Computed values

C, diffusion of interstitial Ag, diamond-cubic, singly positive / RPA+ on HSE06's orbitals (remark: r2SCAN's value in the smaller cell, where this and the later corrections are taken, differs from the larger cell's by 0.36 eV; HSE06's own value at that k-point differs by 0.35 eV from that with the cell's usual sampling, so the defect's levels disperse or its state differs) / ΔE$_{m}$ for three-dimensional migration: 3.58 eV
ordered GeTe$_{0.5}$Se$_{0.5}$ (#160), Se vacancy / r2SCAN+rVV10 with HSE06 band edges (remark: further charges may be stable) / acceptor ionization energy (0/-1): 0.01 eV / transition level ε(0/-1) measured down from the CBM: 0.44 eV / transition level ε(-1/-2) measured from the VBM: 0.04 eV / transition level ε(-1/-2) measured down from the CBM: 0.41 eV
GdTe (Fm-3m), (111) surface, ending in half a plane of Gd over Te / r2SCAN+rVV10 / surface formation energy: 1.12 J/m2
Al$_{4}$CO$_{4}$ (#36), O vacancy, crystallographic site 4a located at 0, 0.2, 0.84 / r2SCAN with HSE06 band edges / number of unpaired electrons (q = +2): 0.00 / number of unpaired electrons (q = +1): 1 / number of unpaired electrons (q = 0): 0.00 / number of unpaired electrons (q = -1): 1
WO2Cl2 (Pmc21), Nb on W's site / hybrid DFT (HSE06) / transition level ε(+1/-1) measured from the VBM: 1.33 eV / transition level ε(+1/-1) measured down from the CBM: 1.86 eV
Mn$_{3}$N (#38) / DFT (r2SCAN) / V/N: 12.0 Å3/atom
PdCeAs(10$\bar{1}$0) surface (#194), outermost layer PdAs, subsurface 2 Ce / DFT (r2SCAN) / WF: 4.07 eV
Ag2PdF4 (I4/mmm), (213) surface, ending in F (out of AgF2) over AgF (out of AgF2) and Pd / DFT (r2SCAN) / surface formation energy: 0.28 J/m2